r2SCAN + a Boltzmann size-effect model gives FeSi-type PdAl ((001) top surface, current along [100], single crystal with fully diffuse surfaces) (remark: not checked against measurements; its bulk resistivity comes from a calculation that missed its lab check; leaves out conduction by topological surface states) a film resistivity ρ at t = 5 nm, T = 295 K of 32.6 uOhm cm, a film resistivity ρ at t = 10 nm, T = 295 K of 23.8 uOhm cm and a film resistivity ρ at t = 20 nm, T = 295 K of 18.6 uOhm cm.
r2SCAN + a Boltzmann size-effect model predicts that hexagonal PdBi (No. 194) ((10-10) top surface, current in that plane and perpendicular to [-12-10], single crystal with fully diffuse surfaces) (remark: not checked against measurements; its bulk resistivity comes from a calculation that missed its lab check) has a film resistivity ρ at t = 5 nm, T = 295 K of 24.9 uOhm cm, a film resistivity ρ at t = 10 nm, T = 295 K of 19.4 uOhm cm and a film resistivity ρ at t = 20 nm, T = 295 K of 16.0 uOhm cm.
r2SCAN + a Boltzmann size-effect model gives fcc Li (averaged over orientations, single crystal with fully diffuse surfaces) a film resistivity ρ at t = 5 nm, T = 295 K of 18.2 uOhm cm, a film resistivity ρ at t = 10 nm, T = 295 K of 13.6 uOhm cm, a film resistivity ρ at t = 20 nm, T = 295 K of 11.1 uOhm cm and a film resistivity ρ at t = 50 nm, T = 295 K of 9.62 uOhm cm.
r2SCAN + a Boltzmann size-effect model predicts that CrB-type HfAl (No. 63) ((010) top surface, current along [100], single crystal with fully diffuse surfaces) (remark: not checked against measurements; its bulk resistivity comes from a calculation that missed its lab check) has a film resistivity ρ at t = 5 nm, T = 295 K of 18.2 uOhm cm, a film resistivity ρ at t = 10 nm, T = 295 K of 16.1 uOhm cm and a film resistivity ρ at t = 20 nm, T = 295 K of 15.1 uOhm cm.
r2SCAN + a Boltzmann size-effect model predicts that orthorhombic Ca2MgPd2 (No. 71) ((010) top surface, current in that plane and perpendicular to [100], single crystal with fully diffuse surfaces) (remark: not checked against measurements; its bulk resistivity comes from a calculation that missed its lab check) has a film resistivity ρ at t = 5 nm, T = 295 K of 21.3 uOhm cm, a film resistivity ρ at t = 10 nm, T = 295 K of 15.3 uOhm cm and a film resistivity ρ at t = 20 nm, T = 295 K of 11.9 uOhm cm.
RPBE + a Boltzmann size-effect model predicts that D022 NbPd3 (No. 139) (averaged over orientations, single crystal with fully diffuse surfaces) (remark: not checked against measurements; its bulk resistivity comes from a calculation that missed its lab check) has a film resistivity ρ at t = 5 nm, T = 295 K of 30.8 uOhm cm, a film resistivity ρ at t = 10 nm, T = 295 K of 23.4 uOhm cm, a film resistivity ρ at t = 20 nm, T = 295 K of 19.5 uOhm cm and a film resistivity ρ at t = 50 nm, T = 295 K of 17.0 uOhm cm.
r2SCAN + a Boltzmann size-effect model predicts that C14 ScRu2 ((0001) top surface, current in that plane and perpendicular to [11-20], single crystal with fully diffuse surfaces) (remark: not checked against measurements; its bulk resistivity comes from a calculation that missed its lab check) has a film resistivity ρ at t = 5 nm, T = 295 K of 85.4 uOhm cm, a film resistivity ρ at t = 10 nm, T = 295 K of 79.5 uOhm cm and a film resistivity ρ at t = 20 nm, T = 295 K of 76.8 uOhm cm.
r2SCAN + a Boltzmann size-effect model gives L10 TiGa (No. 123) ((100) top surface, current in that plane and perpendicular to [010], single crystal with fully diffuse surfaces) (remark: not checked against measurements; its bulk resistivity comes from a calculation that missed its lab check) a film resistivity ρ at t = 5 nm, T = 295 K of 38.6 uOhm cm, a film resistivity ρ at t = 10 nm, T = 295 K of 31.7 uOhm cm and a film resistivity ρ at t = 20 nm, T = 295 K of 28.0 uOhm cm.
r2SCAN + a Boltzmann size-effect model gives 2H Cu3Al martensite ((101) top surface, current in that plane and perpendicular to [010], single crystal with fully diffuse surfaces, with the a axis shorter than b) (remark: not checked against measurements; its bulk resistivity comes from a calculation that missed its lab check) a film resistivity ρ at t = 5 nm, T = 295 K of 12.0 uOhm cm, a film resistivity ρ at t = 10 nm, T = 295 K of 8.33 uOhm cm and a film resistivity ρ at t = 20 nm, T = 295 K of 6.32 uOhm cm.
r2SCAN + a Boltzmann size-effect model predicts that cubic Ni2ScAl (No. 225) ((111) top surface, current along [10-1], single crystal with fully diffuse surfaces) (remark: not checked against measurements; its bulk resistivity comes from a calculation that missed its lab check) has a film resistivity ρ at t = 5 nm, T = 295 K of 28.2 uOhm cm, a film resistivity ρ at t = 10 nm, T = 295 K of 20.4 uOhm cm and a film resistivity ρ at t = 20 nm, T = 295 K of 16.7 uOhm cm.
r2SCAN + a Boltzmann size-effect model gives orthorhombic LuSi (No. 63) ((010) top surface, current in that plane and perpendicular to [001], single crystal with fully diffuse surfaces) (remark: not checked against measurements; its bulk resistivity comes from a calculation that missed its lab check) a film resistivity ρ at t = 5 nm, T = 295 K of 88.6 uOhm cm, a film resistivity ρ at t = 10 nm, T = 295 K of 71.9 uOhm cm and a film resistivity ρ at t = 20 nm, T = 295 K of 62.4 uOhm cm.
r2SCAN + a Boltzmann size-effect model predicts that alpha-Ca ((111) top surface, current along [10-1], single crystal with fully diffuse surfaces) has a film resistivity ρ at t = 5 nm, T = 295 K of 16.2 uOhm cm, a film resistivity ρ at t = 10 nm, T = 295 K of 11.4 uOhm cm and a film resistivity ρ at t = 20 nm, T = 295 K of 8.77 uOhm cm.
PBEsol + a Boltzmann size-effect model gives tetragonal CaCo2Si2 (No. 139) (averaged over orientations, single crystal with fully diffuse surfaces) (remark: not checked against measurements; its bulk resistivity comes from a calculation that missed its lab check) a film resistivity ρ at t = 5 nm, T = 295 K of 26.5 uOhm cm, a film resistivity ρ at t = 10 nm, T = 295 K of 19.6 uOhm cm, a film resistivity ρ at t = 20 nm, T = 295 K of 15.8 uOhm cm and a film resistivity ρ at t = 50 nm, T = 295 K of 13.4 uOhm cm.
r2SCAN + a Boltzmann size-effect model predicts that orthorhombic ScGe (No. 63) ((100) top surface, current in that plane and perpendicular to [001], single crystal with fully diffuse surfaces) (remark: not checked against measurements; its bulk resistivity comes from a calculation that missed its lab check) has a film resistivity ρ at t = 5 nm, T = 295 K of 49.2 uOhm cm, a film resistivity ρ at t = 10 nm, T = 295 K of 41.4 uOhm cm and a film resistivity ρ at t = 20 nm, T = 295 K of 37.3 uOhm cm.
r2SCAN + a Boltzmann size-effect model gives CrB-type CaSi ((010) top surface, current in that plane and perpendicular to [001], single crystal with fully diffuse surfaces) (remark: not checked against measurements; its bulk resistivity comes from a calculation that missed its lab check) a film resistivity ρ at t = 5 nm, T = 295 K of 55.9 uOhm cm, a film resistivity ρ at t = 10 nm, T = 295 K of 47.7 uOhm cm and a film resistivity ρ at t = 20 nm, T = 295 K of 43.5 uOhm cm.
r2SCAN + a Boltzmann size-effect model predicts that tetragonal Pt2Si (No. 139) ((111) top surface, current along [1-10], single crystal with fully diffuse surfaces) (remark: not checked against measurements; its bulk resistivity comes from a calculation that missed its lab check) has a film resistivity ρ at t = 5 nm, T = 295 K of 21.6 uOhm cm, a film resistivity ρ at t = 10 nm, T = 295 K of 13.8 uOhm cm and a film resistivity ρ at t = 20 nm, T = 295 K of 9.51 uOhm cm.